formula; symmetry; method; result
CsNaP3; Fmmm; r2SCAN+rVV10; "hole effective mass along a 0.46 m_e; mh* along b 0.48 m_e; c-axis hole mass mh,c 1.1 m_e"
low-temperature monoclinic BaBiO3; P21/c; r2SCAN meta-GGA; "mh* along b 0.49 m_e; hole effective mass mh* at 2° from [100] 0.52 m_e; mh* (2° from c*) 2.2 m_e"
Tm2O3; C2/m; r2SCAN meta-GGA; "mh* along b 2.2 m_e; effective mass of holes at 6° to the bc-plane normal 2.6 m_e; hole effective mass at 6° from the c axis 4.3 m_e"
MnSn2F6; P-3m1; r2SCAN+U+rVV10; "mh (∥ ab) 2.1 m_e; c-axis hole mass mh,c 5.1 m_e"
Ag6TaNbTe8; P-4m2; r2SCAN+rVV10; "mh (∥ ab) 0.59 m_e; c-axis hole mass mh,c 0.57 m_e"
ErTmO2(CN2); P3m1; r2SCAN meta-GGA; "mh (∥ ab) 2.6 m_e; c-axis hole mass mh,c 3.8 m_e"
Rb4PtP2; R-3m; r2SCAN+rVV10; "mh (∥ ab) 3.7 m_e; c-axis hole mass mh,c 10 m_e"
C2H4Ba2F2O6S2; P21/c; r2SCAN+rVV10; "mh* along b 6.3 m_e; hole effective mass at 2° from the c axis 7.0 m_e"
ZrMo2O8; P-3m1; r2SCAN meta-GGA; "mh (∥ ab) 5.1 m_e; c-axis hole mass mh,c 7.9 m_e"
K8Br5Cl3; R-3m; r2SCAN+rVV10; "mh (∥ ab) 3.6 m_e; c-axis hole mass mh,c 12 m_e"
Mg3CrH8; P212121; r2SCAN meta-GGA; "hole effective mass along a 2.5 m_e; c-axis hole mass mh,c 5.2 m_e; mh* along b 12 m_e"
K2InNpBr8; P2/m; r2SCAN+rVV10; mh* at 6° from [101] 10 m_e